compound  space group  functional  result
Cs2 Li1 Mn1 S4  #70  r²SCAN+rVV10  field gradient Vzz (S) 8.41 ×10²¹ V/m²; field gradient's asymmetry (S) 0.03; quadrupole coupling size (S) 14.1 MHz; highest NQR line (S) 7.06 MHz
Pd7 Se2 Sn1  #139  r2SCAN  field gradient Vzz (Sn) -3.55 ×10²¹ V/m²; field gradient's asymmetry (Sn) 0.00; field gradient Vzz (Se) 4.14 ×10²¹ V/m²; field gradient's asymmetry (Se) 0.00
SrPdGaGe2  I-4m2  r2SCAN  field gradient Vzz (Ge) -6.97 ×10²¹ V/m²; field gradient's asymmetry (Ge) 0.67; quadrupole coupling size (Ge) 33.0 MHz; highest NQR line (Ge) 5.30 MHz
Ag1 Cl4 Li1  #15  r²SCAN+rVV10  field gradient Vzz (Li) 0.015 ×10²¹ V/m²; field gradient's asymmetry (Li) 0.15; quadrupole coupling size (Li) 0.015 MHz; highest NQR line (Li) 0.007 MHz; field gradient Vzz (Ag) -10.7 ×10²¹ V/m²; field gradient's asymmetry (Ag) 0.03
Au1 In1 Pt2  #47  r2SCAN  field gradient Vzz (In) -5.46 ×10²¹ V/m²; field gradient's asymmetry (In) 0.42; quadrupole coupling size (In) 102 MHz; highest NQR line (In) 16.7 MHz
In1 Ru5 Si2 Y2  #127  r2SCAN  field gradient Vzz (Y) 8.89 ×10²¹ V/m²; field gradient's asymmetry (Y) 0.71; field gradient Vzz (In) 6.21 ×10²¹ V/m²; field gradient's asymmetry (In) 0.00; quadrupole coupling size (In) 116 MHz; highest NQR line (In) 19.3 MHz
Ag1 Mn2 Pd9  #123  r2SCAN  field gradient Vzz (Mn) -0.35 ×10²¹ V/m²; field gradient's asymmetry (Mn) 0.00; quadrupole coupling size (Mn) 2.77 MHz; highest NQR line (Mn) 0.831 MHz
Pt1 Rh2 Sc4  #166  r2SCAN  field gradient Vzz (Rh) -2.15 ×10²¹ V/m²; field gradient's asymmetry (Rh) 0.00
F11 Hf2 Li1 V1  #12  r²SCAN+U  field gradient Vzz (Li) -0.198 ×10²¹ V/m²; field gradient's asymmetry (Li) 0.77; quadrupole coupling size (Li) 0.191 MHz; highest NQR line (Li) 0.105 MHz; field gradient Vzz (Hf) 19.3 ×10²¹ V/m²; field gradient's asymmetry (Hf) 0.31
Ca1 In4 Mn1 Se8  #160  r²SCAN+rVV10  field gradient Vzz (Ca) 0.84 ×10²¹ V/m²; field gradient's asymmetry (Ca) 0.00; quadrupole coupling size (Ca) 0.830 MHz; highest NQR line (Ca) 0.178 MHz; field gradient Vzz (Mn) -0.08 ×10²¹ V/m²; field gradient's asymmetry (Mn) 0.29
Ca1 Rb2 S4 Sn2  #12  r²SCAN+rVV10  field gradient Vzz (Rb) -4.54 ×10²¹ V/m²; field gradient's asymmetry (Rb) 0.57; quadrupole coupling size (Rb) 14.7 MHz; highest NQR line (Rb) 7.72 MHz; field gradient Vzz (Ca) -1.00 ×10²¹ V/m²; field gradient's asymmetry (Ca) 0.32
Cd1 Cu4 S8 Sn2 Zn1  #111  r2SCAN  field gradient Vzz (Cu) 1.13 ×10²¹ V/m²; field gradient's asymmetry (Cu) 0.47; quadrupole coupling size (Cu) 6.02 MHz; highest NQR line (Cu) 3.12 MHz; field gradient Vzz (Cd) -0.018 ×10²¹ V/m²; field gradient's asymmetry (Cd) 0.00
Mg2Sn2As3P  C2  r²SCAN+rVV10  field gradient Vzz (Mg) -0.45 ×10²¹ V/m²; field gradient's asymmetry (Mg) 0.87; quadrupole coupling size (Mg) 2.18 MHz; highest NQR line (Mg) 0.590 MHz; field gradient Vzz (Sn) -0.55 ×10²¹ V/m²; field gradient's asymmetry (Sn) 0.85
Na2 Sn4 Sr1  #15  r2SCAN  field gradient Vzz (Na) 0.48 ×10²¹ V/m²; field gradient's asymmetry (Na) 0.77; quadrupole coupling size (Na) 1.20 MHz; highest NQR line (Na) 0.656 MHz; field gradient Vzz (Sr) -1.07 ×10²¹ V/m²; field gradient's asymmetry (Sr) 0.61
C₇H₂ClF₃O₂  #14  r²SCAN+rVV10  field gradient Vzz (Cl) 38.8 ×10²¹ V/m²; field gradient's asymmetry (Cl) 0.13; quadrupole coupling size (Cl) 76.6 MHz; highest NQR line (Cl) 38.4 MHz
Ga3 Mn1 Pt4 Sr2  #115  r2SCAN  field gradient Vzz (Sr) 1.97 ×10²¹ V/m²; field gradient's asymmetry (Sr) 0.47; quadrupole coupling size (Sr) 14.5 MHz; highest NQR line (Sr) 2.38 MHz; field gradient Vzz (Mn) 1.67 ×10²¹ V/m²; field gradient's asymmetry (Mn) 0.00
H1 Li1 Mn1 O7 P2  #2  r²SCAN+U  field gradient Vzz (Li) -0.137 ×10²¹ V/m²; field gradient's asymmetry (Li) 0.33; quadrupole coupling size (Li) 0.133 MHz; highest NQR line (Li) 0.068 MHz; field gradient Vzz (Mn) -3.60 ×10²¹ V/m²; field gradient's asymmetry (Mn) 0.81
Cl4 Co1 K1 Li1  #11  r²SCAN+U+rVV10  field gradient Vzz (K) -1.24 ×10²¹ V/m²; field gradient's asymmetry (K) 0.16; quadrupole coupling size (K) 1.80 MHz; highest NQR line (K) 0.904 MHz; field gradient Vzz (Li) -0.084 ×10²¹ V/m²; field gradient's asymmetry (Li) 0.51
Bi2 Eu1 Mg2  #164  r²SCAN+rVV10  field gradient Vzz (Eu) -0.55 ×10²¹ V/m²; field gradient's asymmetry (Eu) 0.00; quadrupole coupling size (Eu) 12.0 MHz; highest NQR line (Eu) 3.60 MHz; field gradient Vzz (Mg) -0.049 ×10²¹ V/m²; field gradient's asymmetry (Mg) 0.00
Bi1 Br6 K2 Rb1  #146  r²SCAN+rVV10  field gradient Vzz (Rb) 1.65 ×10²¹ V/m²; field gradient's asymmetry (Rb) 0.00; quadrupole coupling size (Rb) 5.34 MHz; highest NQR line (Rb) 2.67 MHz; field gradient Vzz (Bi) -0.89 ×10²¹ V/m²; field gradient's asymmetry (Bi) 0.00
Er1 Fe6 Ge6  #191  r2SCAN  field gradient Vzz (Fe) -2.95 ×10²¹ V/m²; field gradient's asymmetry (Fe) 0.94
Rb3Ta2NCl10  I4/mmm  r²SCAN+rVV10  field gradient Vzz (Ta) -31.8 ×10²¹ V/m²; field gradient's asymmetry (Ta) 0.00; quadrupole coupling size (Ta) 2440 MHz; highest NQR line (Ta) 523 MHz; field gradient Vzz (N) -4.30 ×10²¹ V/m²; field gradient's asymmetry (N) 0.00
SrLa4Te6  Cmcm  r²SCAN+rVV10  field gradient Vzz (Sr) 5.11 ×10²¹ V/m²; field gradient's asymmetry (Sr) 0.47; quadrupole coupling size (Sr) 37.7 MHz; highest NQR line (Sr) 6.16 MHz
Ni2 Ti1 Zr1  #11  r2SCAN  field gradient Vzz (Zr) -1.91 ×10²¹ V/m²; field gradient's asymmetry (Zr) 0.80; quadrupole coupling size (Zr) 8.11 MHz; highest NQR line (Zr) 2.22 MHz; field gradient Vzz (Ti) 1.43 ×10²¹ V/m²; field gradient's asymmetry (Ti) 0.37
La1 Pt3 Sn1  #107  r2SCAN  field gradient Vzz (La) 7.44 ×10²¹ V/m²; field gradient's asymmetry (La) 0.00; quadrupole coupling size (La) 37.0 MHz; highest NQR line (La) 7.94 MHz; field gradient Vzz (Sn) -13.1 ×10²¹ V/m²; field gradient's asymmetry (Sn) 0.00
As1 La4 Sb2 Te1  #10  r²SCAN+rVV10  field gradient Vzz (As) -0.96 ×10²¹ V/m²; field gradient's asymmetry (As) 0.90; quadrupole coupling size (As) 7.22 MHz; highest NQR line (As) 4.07 MHz; field gradient Vzz (Te) -2.15 ×10²¹ V/m²; field gradient's asymmetry (Te) 0.34
CaAgO2  C2/m  r2SCAN  field gradient Vzz (Ca) -3.27 ×10²¹ V/m²; field gradient's asymmetry (Ca) 0.27; quadrupole coupling size (Ca) 3.23 MHz; highest NQR line (Ca) 0.687 MHz
Ba2 In1 Sn3 Zn4  #115  r2SCAN  field gradient Vzz (Ba) 4.12 ×10²¹ V/m²; field gradient's asymmetry (Ba) 0.39; quadrupole coupling size (Ba) 23.5 MHz; highest NQR line (Ba) 12.0 MHz; field gradient Vzz (In) -15.0 ×10²¹ V/m²; field gradient's asymmetry (In) 0.00
As3 Li1 Sn2  #9  r²SCAN+rVV10  field gradient Vzz (Li) -0.068 ×10²¹ V/m²; field gradient's asymmetry (Li) 0.93; quadrupole coupling size (Li) 0.066 MHz; highest NQR line (Li) 0.037 MHz
C2 Co1 Y1  #38  r2SCAN  field gradient Vzz (C) -2.79 ×10²¹ V/m²; field gradient's asymmetry (C) 0.94
B1 Cl12 Gd6  #148  r²SCAN+rVV10  field gradient Vzz (Gd) -6.73 ×10²¹ V/m²; field gradient's asymmetry (Gd) 0.69; quadrupole coupling size (Gd) 207 MHz; highest NQR line (Gd) 111 MHz; field gradient Vzz (B) -0.023 ×10²¹ V/m²; field gradient's asymmetry (B) 0.00
Fe2 Mn1 Si1  #123  r2SCAN  field gradient Vzz (Fe) -5.83 ×10²¹ V/m²; field gradient's asymmetry (Fe) 0.19; field gradient Vzz (Mn) -6.56 ×10²¹ V/m²; field gradient's asymmetry (Mn) 0.00; quadrupole coupling size (Mn) 52.4 MHz; highest NQR line (Mn) 15.7 MHz